DFT results

hexagonal BN (P-6m2, no. 187), freestanding sheet, 3 ML
functional: r²SCAN+rVV10
electron affinity: 1.05 eV
experiment: BN (cubic, F-43m): electron affinity = -0.3 eV

orthorhombic VReS3Te (Pmn2_1, no. 31), freestanding sheet, 2 ML
functional: PBE+D3(BJ)
remark: doubtful
electron affinity: 3.77 eV